GaScO₃ (R3c) / WC / average volume per atom 10.7 Å³/atom
La₃AgSiSe₇ (P6₃), Sb_Se (site 1 of 3), 1 in 28 / r²SCAN+D3(BJ)-ATM / calculated widest DOS gap near the Fermi level E_F 1.423 eV / calculated electronic gap between occupied and empty levels 0.000 eV
CrAlSe₃ (Cmc2₁), V_Al⁰, 30-atom cell / r²SCAN+rVV10 (remark: doubtful) / total spin moment m_s of the cell 15 Bohr magnetons / maximum local spin moment 3.045 Bohr magnetons
NbOBrI₂ (C2), V_I⁰ (site 1 of 2), 30-atom cell / PBE0 (remark: doubtful) / calculated widest DOS gap near the Fermi level E_F 1.704 eV
Ag7HgAl4 (P1), close pair / HSE (remark: doubtful: it includes the strain energy of another functional's geometry) / pair interaction energy (negative = attractive) 0.147 eV
Ag2Cu2In (R-3m) / GGA-PBEsol / average volume per atom 16.0 Å³/atom
B2 RhZn (110) surface, 10.5 Å film / r²SCAN / calculated band gap E_g 0.00 eV
Mo3Al8 (C2/m), (100) surface, 13.5 Å film / MGGAC / average DOS within approximately ±0.2 eV of the Fermi level 0.335 states/eV per atom
FeCo3B4 (Pm), Ga substituting for Co (site 1 of 3), 1 in 12 / r²SCAN / average DOS within approximately ±0.4 eV of the Fermi level 0.386 states/eV per atom / spin polarization near E_F -11.62 % / total spin moment m_s of the cell 3.304 Bohr magnetons / maximum local spin moment 1.630 Bohr magnetons
K₂PbSeTe (P2₁/m) / r²SCAN+rVV10+SOC (remark: doubtful: it includes the strain energy of another functional's geometry) / formation energy from the elements -0.95 eV atom⁻¹
L21 MnRh₂Al / PBEsol+DMFT / maximum dynamically screened moment of a d shell in the paramagnetic state 3.880 Bohr magnetons / instantaneous d-shell moment (maximum over sites) 4.000 Bohr magnetons
Ba₃Au₄Cu₂ (010) surface (C2/m), 9.2 Å film / optB88-vdW / average DOS within approximately ±0.2 eV of the Fermi level 0.325 states/eV per atom
indium tantalate (I4₁md), V_O⁰ (next to 2 In and 1 Ta), 24-atom cell / GGA-PBEsol / absorption edge at α = 10 μm⁻¹ 2.276 eV / reflectance at 589 nm 24.36 % / n(589 nm) 2.947 / imaginary part of the refractive index at 589 nm 0.071 / n(193 nm) 1.652 / imaginary part of the refractive index at 193 nm 1.514
Rb2KCoH6 (Fm-3m), (110) surface, 8.8 Å film / r²SCAN / ionisation energy 2.97 eV
Ir₃Ni (100) surface (I4/mmm), 7.5 Å film / LDA / work function 5.51 eV
Ta3Mo (P4/nmm), (101) surface, 9.4 Å film / BEEF-vdW (remark: doubtful: it includes the strain energy of another functional's geometry) / surface formation energy 2.97 J m-2